V5W3Pd4 in I4mm, #107, ordered, space group I4mm, 67% unlike pairs
functional: r2SCAN+SOC
remark: doubtful: it includes the strain energy of another functional's geometry
energy per atom referenced to the I4mm-ordered phase with 50% unlike pairs: -43.60 meV per atom